Calculated properties

At the transition-state theory on r2SCAN+rVV10 level, the etch step (*Si)2SiF2 + Br2(g) → (*Si)SiBrF2 + *SiBr (Br2 breaking the Si-Si back bond; once the site has reacted with 1 F2) on Si(111), with one F on each top Si atom (1.15 nm² cell) (remark: this method missed its lab check on barriers; a lower path may exist; an adsorbed atom starts beneath the surface) shows a log10(r/s⁻¹) for barrier crossing per vacant site from the gas at 1 Torr and 25 °C of -5.7, a log10(r/s⁻¹) for barrier crossing per vacant site from the gas at 1 Torr and 250 °C of -2.3, a log10(r/s⁻¹) for barrier crossing per vacant site from the gas at 1 Torr and 600 °C of -0.4, a log10(k/s⁻¹) for barrier crossing from the adsorbed state at 25 °C of 1.4 and a log10(k/s⁻¹) for barrier crossing from the adsorbed state at 250 °C of 6.0.
At the transition-state theory on rev-vdW-DF2//r2SCAN+rVV10 level, the etch step (*Ge)(*GeH)2Ge(OH) + HF(g) → (*GeH)2GeF(OH) + *GeH (HF breaking the Ge-Ge back bond) on Ge(110) surface with each topmost Ge atom bonded to one H atom (A_cell = 1.36 nm²) (remark: r2SCAN+rVV10 missed its lab check on barriers) shows a log10(r/s⁻¹) for barrier crossing per vacant site from the gas at 1 Torr and 25 °C of -17.0, a log10(r/s⁻¹) for barrier crossing per vacant site from the gas at 1 Torr and 250 °C of -8.3, a log10(r/s⁻¹) for barrier crossing per vacant site from the gas at 1 Torr and 600 °C of -3.6, a log10(k/s⁻¹) for barrier crossing from the adsorbed state at 25 °C of -15.7, a log10(k/s⁻¹) for barrier crossing from the adsorbed state at 250 °C of -3.6 and a log10(k/s⁻¹) for barrier crossing from the adsorbed state at 600 °C of 2.9.